amorphous InGaZnO4 of low density (4.75 g/cm³), O vacancy holding two H (charge +1; as H2; the missing O was bonded to 2 In, 1 Ga and 1 Zn; nearest metals Zn at 2.2 Å, Ga at 2.3 Å, In at 2.6 Å, In at 2.6 Å and Ga at 3.2 Å); r2SCAN (remark: not checked against measurements; a learned potential made the glass; this form is never the stable one in HSE06); standard deviation of the whole ESR pattern from In, Ga and H hyperfine splittings 77.2 mT; standard deviation of the whole ESR pattern from In, Ga and H hyperfine splittings (without the nucleus that adds most) 51.0 mT; participation ratio of the spin (as a share of a cell of about 170 atoms) 0.047